First-principles data

gas-phase dissociative ionization e⁻ + HfF2(NMe2) → HfF(NMe2)⁺ + F + 2 e⁻; PBE0-D3(BJ)//ωB97X-D3(BJ) (remark: not checked against measurements); thermochemical threshold Eth(0 K): 13.11 eV
gas-phase dissociative electron attachment e⁻ + (SiMe2OMe)2O → CH3Si(O)(CH3)OCH3⁻ + SiMe2(OMe), parent molecule: 1,3-dimethoxytetramethyldisiloxane; ωB97M-V//ωB97X-D3(BJ) (remark: not checked against measurements); thermochemical threshold Eth(0 K): 3.03 eV
gas-phase reaction e + ZrBr3 → ZrBr2 + Br⁺ + 2e; B2GP-PLYP-D3(BJ)//ωB97X-D3(BJ) (remark: not checked against measurements); thermochemical threshold Eth(0 K): 16.31 eV
gas-phase dissociative ionization e⁻ + InMe(NMe3) → In(NMe3)⁺ + CH3 + 2 e⁻; B2GP-PLYP-D3(BJ)//ωB97X-D3(BJ) (remark: not checked against measurements); thermochemical threshold Eth(0 K): 6.89 eV
gas-phase dissociative electron attachment e⁻ + GaMe2(AsH3) → GaMe(AsH3)⁻ + CH3; ωB97M-V//ωB97X-D3(BJ) (remark: not checked against measurements); thermochemical threshold Eth(0 K): 1.53 eV
gas-phase dissociative ionization e⁻ + AlH(NHMe) → Al(NHMe) + H⁺ + 2 e⁻; ωB97M-V//ωB97X-D3(BJ) (remark: not checked against measurements); thermochemical threshold Eth(0 K): 15.09 eV
gas-phase dissociative ionization e⁻ + BH(OtBu) → B(OtBu) + H⁺ + 2 e⁻; CCSD(T)//ωB97X-D3(BJ) (remark: not checked against measurements); thermochemical threshold Eth(0 K): 15.84 eV
gas-phase reaction e + TeOBr → TeBr + O⁺ + 2e; ωB97M-V//ωB97X-D3(BJ) (remark: not checked against measurements); thermochemical threshold Eth(0 K): 17.17 eV
gas-phase dissociative electron attachment e⁻ + MoO2Cl(OtBu) → MoO2(OtBu) + Cl⁻; r²SCAN-D4//ωB97X-D3(BJ) (remark: not checked against measurements); thermochemical threshold Eth(0 K): 0.91 eV
gas-phase dissociative electron attachment e⁻ + ZnEt(NMe2) → ZnEt + NMe2⁻; ωB97M-V//ωB97X-D3(BJ) (remark: not checked against measurements); thermochemical threshold Eth(0 K): 2.43 eV
e + HfCl3(NH3) → Cl + HfCl2(NH3)+ + 2e (dissociative ionization, gas phase); ωB97M-V//ωB97X-D3(BJ) (remark: not checked against measurements); thermochemical threshold Eth(0 K): 11.15 eV
gas-phase dissociative electron attachment e⁻ + ZnHEt → ZnH⁻ + C2H5; B2GP-PLYP-D3(BJ)//ωB97X-D3(BJ) (remark: not checked against measurements); thermochemical threshold Eth(0 K): 2.09 eV
gas-phase ion-pair formation e⁻ + AlMeEt → AlEt⁺ + CH3⁻ + e⁻; CCSD(T)//ωB97X-D3(BJ) (remark: not checked against measurements); thermochemical threshold Eth(0 K): 9.38 eV
gas-phase dissociative ionization e⁻ + GaMe3(NMe3) → GaMe2(NMe3) + CH3⁺ + 2 e⁻; PBE0-D3(BJ)//ωB97X-D3(BJ) (remark: not checked against measurements); thermochemical threshold Eth(0 K): 13.23 eV
gas-phase dissociative ionization e⁻ + Al(C5Me5)Me2 → Al(C5Me5)Me⁺ + CH3 + 2 e⁻; r²SCAN-D4//ωB97X-D3(BJ) (remark: not checked against measurements); thermochemical threshold Eth(0 K): 7.68 eV
the gas-phase dissociative ionization e⁻ + SiH2(OH) → SiH(OH)⁺ + H + 2 e⁻; PBE0-D3(BJ)//ωB97X-D3(BJ) (remark: not checked against measurements); thermochemical threshold Eth(0 K): 11.03 eV
gas-phase dissociative electron attachment e⁻ + SiEtF → SiF⁻ + C2H5; CCSD(T)//ωB97X-D3(BJ) (remark: not checked against measurements); thermochemical threshold Eth(0 K): 2.20 eV
dissociative ionization of gaseous Mo(PF3)5 by electron impact to give Mo(PF3)4 + PF3⁺ + 2 e⁻; ωB97M-V//ωB97X-D3(BJ) (remark: not checked against measurements); thermochemical threshold Eth(0 K): 13.03 eV
gas-phase ion-pair formation e⁻ + OtBu → Me2CO⁺ + CH3⁻ + e⁻, parent molecule: tert-butoxyl radical; r²SCAN-D4//ωB97X-D3(BJ) (remark: not checked against measurements); thermochemical threshold Eth(0 K): 9.50 eV
the gas-phase dissociative ionization e⁻ + BHEt → BH⁺ + C2H5 + 2 e⁻; r²SCAN-D4//ωB97X-D3(BJ) (remark: not checked against measurements); thermochemical threshold Eth(0 K): 13.09 eV
the gas-phase dissociative electron attachment e⁻ + GeOCl → GeO⁻ + Cl; CCSD(T)//ωB97X-D3(BJ) (remark: not checked against measurements); thermochemical threshold Eth(0 K): 1.06 eV
RuCl2⁻ formation through loss of neutral OH in DEA to gaseous RuCl2(OH); ωB97M-V//ωB97X-D3(BJ) (remark: not checked against measurements; a ground state's spin is unsure); thermochemical threshold Eth(0 K): -0.34 eV
electron-impact ion-pair formation from gas-phase MoCl5(SH) producing MoCl5⁻ and SH⁺; B2GP-PLYP-D3(BJ)//ωB97X-D3(BJ) (remark: not checked against measurements); thermochemical threshold Eth(0 K): 7.47 eV
gas-phase dissociative ionization e⁻ + Ga(CH2tBu)Cl2 → Ga(CH2tBu)Cl⁺ + Cl + 2 e⁻; ωB97M-V//ωB97X-D3(BJ) (remark: not checked against measurements); thermochemical threshold Eth(0 K): 10.92 eV